First-principles data

Crystal; Case; Method; Remark; Adsorption energy before reaction (negative if bound) [eV]; Reaction energy (from the separated reactants to the separated products) [eV]; Reaction energy (from the separated reactants to the separated products, at the best site found) [eV]; Reaction energy (from the separated reactants to the adsorbed products, before desorption) [eV]; Desorption energy of the gaseous product [eV]
α-cristobalite SiO2(101) with 4.9 single silanols per nm²; reaction O-H* + V(NMe2)4 → O-V(NMe2)3* + HNMe2 (first ligand exchange), 1.63 nm² cell; ωB97M-V//r2SCAN+rVV10; not checked against measurements; -0.93; -1.07; -1.32; -1.35; 0.28